Computed values

Ca2ZnAsN(100) [P4/mmm] by r²SCAN → surface energy 0.8 J/m²
Sr4FeRh2O9 [P321] by HSE06 → theoretical least direct gap 1.69 eV